DFT results

α-quartz O₂Si, O self-interstitial, most favourable atomic arrangement for each defect charge | DFT-HSE06 (remark: the supercell may bias an open shell's anisotropy; not checked against measurements) | change in formation energy at a hydrostatic volume change of -1.5% (charge -1, Fermi level at the valence band top): 26 meV | change in formation energy at a hydrostatic volume change of +1.5% (charge -1, Fermi level at the valence band top): -25 meV | change in formation energy at -2% biaxial strain in the (001) plane (charge -1, Fermi level at the valence band top): 53 meV | change in formation energy at -1% strain under uniaxial stress along [100] in the most favourable orientation (charge -1, Fermi level at the valence band top): -11 meV | change in formation energy at +1% strain under uniaxial stress along [100] in the most favourable orientation (charge -1, Fermi level at the valence band top): -51 meV